DFT results

Sc4Sn3Ge (Pmm2) by r²SCAN-L (remark: doubtful: it includes the strain energy of another functional's geometry) → enthalpy of formation -0.62 eV per atom
CsNa₂Bi (R3̄m) by r2SCAN → CBM effective mass 0.08 mₑ
Sn₃PtNi₁₂ (P4/mmm) by r2SCAN → total magnetic moment per atom 0.24 μB/atom
CoCuO₄ (I4₁md), constrained to the IrCuO₄ lattice by PET-OMat-S (machine-learned potential) → B0 85 GPa
Bi3SbS2Te4 (R3m), -3.6% biaxial strain in the (0001) plane, other dimensions held by HSE06+D3 → average nearest-neighbour interatomic distance 2.914 Å, shortest Te nearest-neighbour distance 2.966 Å, longest Te–neighbour distance in the first coordination sphere 3.203 Å
ZrTiO₄ (P2/c) by SevenNet-l3i5 (machine-learned potential) → cell volume per atom 11.0 A^3/atom
RbMgCrCl6 (P312) by HSE06 (remark: doubtful: two programs disagree under PBEsol) → hole eff. mass (directional harmonic avg.) 4.015 mₑ
Cd₃Zn₅S₆Te₂ (P3m1), +0.8% isotropic strain within the (0001) plane by HSE06 → εzz (z normal to the (0001) plane) -0.543 %
Mn₂Pd₃Ni (C2/m), -1.6% strain applied along the [010] axis by PBEsol+DMFT → computed band gap 0.00 eV
Cs2NaCoC6N6 (Fm-3m), +3.6% biaxial strain in the (001) plane, other dimensions held by DD-r²SCANH → computed band gap 9.73 eV
Ta₃Nb₃In₂ (I4mm) by PBEsol → B0 163 GPa
CuAgSb₂O₄ (P1) by HSE06 → cell volume per atom 17.1 A^3/atom
pentlandite-type Co₉Se₈ by r2SCAN → density of electronic states g(E) within roughly 0.4 eV on either side of the Fermi level 0.514 states/eV per atom
AuAgS₄ (P2/c), +3% isotropic strain within the (001) plane by HSE06 → cell volume per atom 22.3 A^3/atom
Mg₃Hg₃Se₅Te (P3m1) by AM05 → computed band gap 0.00 eV
SrCaPt₆Al₄ (P6/mmm), constrained to the SrCaPt₆Ga₄ lattice by PBEsol (remark: doubtful) → density of electronic states g(E) within roughly 0.4 eV on either side of the Fermi level 0.268 states/eV per atom
GaAl₃PAs₃ (P3m1) by HSE06 → computed minimum direct energy gap 2.175 eV
Pb₃Cd₂Se₅ (R3̄m) by SevenNet-0 (machine-learned potential) → G_VRH 19.02 GPa, Hill Young's modulus EH 50.70 GPa, elastic stiffness coefficient c11 69.95 GPa, elastic stiffness coefficient c12 39.51 GPa, elastic stiffness coefficient c13 39.68 GPa, elastic stiffness coefficient c33 76.69 GPa
Al4Se4TeS (Pmm2), +3% biaxial strain in the (100) plane, other dimensions held by GW (G₀W₀@r²SCAN) → computed band gap 3.76 eV
BeFe₂Si (P4/mmm) by HSE06 (remark: doubtful: it relaxed to a cell whose proportions differ from the given one's by over 8%) → density of electronic states g(E) within roughly 0.2 eV on either side of the Fermi level 0.369 states/eV per atom, DOS spin polarization near EF -35.50 %, elastic stiffness coefficient c11 62.15 GPa, elastic stiffness coefficient c12 155.1 GPa, elastic stiffness coefficient c13 37.88 GPa, elastic stiffness coefficient c33 318.1 GPa
TiIr2Al5 (I4/mmm) by MACE-MPA-0 (machine-learned potential) → cell volume per atom 15.0 A^3/atom
Cu₄PtAl₅ (P4/mmm) by AM05 → enthalpy of formation -0.34 eV per atom
CaAu₄In₂ (I4/mmm) by PET-OMAD-S (machine-learned potential) → G_VRH 22.14 GPa, Hill Young's modulus EH 61.47 GPa, elastic stiffness coefficient c11 138.0 GPa, elastic stiffness coefficient c12 77.58 GPa, elastic stiffness coefficient c13 63.19 GPa, elastic stiffness coefficient c33 143.0 GPa
MgTi3Ni4 (R-3m) by AM05 → density of electronic states g(E) within roughly 0.2 eV on either side of the Fermi level 0.995 states/eV per atom